| Formula | Space group | Case | Functional | Remark | E_vac − E_CBM [eV] |
|---|---|---|---|---|---|
| tetragonal FrTl2Cl3(100) slab | I4/mmm | 4.7 Å thin film | r2SCAN | - | 1.5 |
| monoclinic CaScCuSe3(010) slab | P21/m | 7.7 Å thin film | HISS | - | 3.2 |
| monoclinic Ga3NPSb(010) slab | Cm | 7.5 Å thin film | PBEsol | - | 3.8 |
| Mg2MnCl6 | - | O_Cl defect (next to 1 Mg and 2 Mn) in a sheet, site fraction 1/18 | HSE06 | doubtful | 6.1 |
| tetragonal Cs3Ag2Cl3Br2(100) slab | I4/mmm | 7.7 Å thin film | r2SCAN | - | 2.5 |
| tetragonal AuAlS2(101) slab | P42/m | 12.5 Å thin film | HSE06 | - | 3.2 |
| AgBSe2 | - | (110) film, thickness t ≈ 8 Å (ordered-cell indices) | r2SCAN | - | 3.7 |
| orthorhombic Sr2OTe(110) slab | Cmcm | 4.1 Å thin film | r2SCAN+D3(BJ)-ATM | - | 1.8 |